Computed values

compound & symmetry & functional & remark & highest phonon wavenumber at q = 0 (without LO–TO splitting) [cm^-1] \\
\hline
rhombohedral C₆H₁₈B₃Cl₆N₃Ge₃ & R3c & SevenNet-0+D3(BJ) (machine-learned potential) & without LO-TO splitting & 3455 \\
rhombohedral Ag2 Co3 Ti2 & R3m & EAM (force field) & without LO-TO splitting & 302 \\
rhombohedral C1 O1 Zr3 & R3̄ & SevenNet-0 (machine-learned potential) & without LO-TO splitting & 537 \\
monoclinic Co1 Fe4 Mn3 & P2/m & MACE-MPA-0 (machine-learned potential) & without LO-TO splitting & 258 \\